With r2SCAN+rVV10, we obtain for Cs$_{5}$As$_{2}$Br$_{12}$ (R-3m) an As-site V$_{zz}$ of -0.36 ×10²¹ V/m², an electric field gradient asymmetry η at the arsenic nucleus of 0.00, a magnitude of the As quadrupole coupling constant of 2.72 MHz and a position of the highest-frequency peak in the arsenic NQR spectrum of 1.36 MHz. Calculations on Mo4Mn2Zn3C3 (C2/c) with r²SCAN yield a magnetisation μ$_{0M}$ of 0.40 T and a Fermi-level spin polarization of -16 %. With r²SCAN, we obtain for CrAu$_{6}$Al$_{2}$ (Fmmm) a formation energy from the elements of -0.3 eV atom⁻¹. With r²SCAN, we obtain for Gd2YN3 (P-3m1) an atomic volume of 15 Å³/atom. With r²SCAN, we obtain for ScNi$_{5}$B$_{2}$ (Immm) an atomic volume of 10 Å³/atom. With r2SCAN+rVV10, we obtain for GaCrTe3 (Pnma) a Pugh's ductility index (B/G) of 1.72, a longitudinal wave speed c$_{L}$ of 2.98 km s⁻¹, a transverse wave speed c$_{T}$ of 1.71 km s⁻¹, a mean sound speed of 1.90 km s⁻¹, a Debye characteristic temperature of 183 K and a minimum phonon thermal conductivity of 0.37 W/m-K. Calculations on CaYIn2 (Fm-3m) with r²SCAN yield an interband imaginary permittivity ε″ at 3 eV of 9.6 and an interband imaginary permittivity ε″ at 5 eV of 7.0. With r2SCAN+U, we obtain for CsPuSnCl$_{6}$ (P312) a band center ε_5s − E$_{VBM}$ of occupied Sn states of -4.59 eV, a per-atom electron population of the occupied Sn(5p) states of 1.2, a per-atom electron population of the occupied Cl(3p) states of 5.5 and a band center ε_3p − E$_{VBM}$ of occupied Cl states of -2.74 eV.